First-principles data

SCAN run on GaSeI (P2_1/m) finished: electron effective mass = 0.39 electron masses
PBEsol run on Al2TiSi (I-4m2) finished: density of states within about 0.2 eV of the Fermi level = 0.239 states/eV per atom, mean Fermi velocity = 2.863 10⁵ m/s, shear modulus (Hill average) = 97.84 GPa, Young's modulus (Hill average) = 232.5 GPa, elastic constant C11 = 238.7 GPa, elastic constant C12 = 91.19 GPa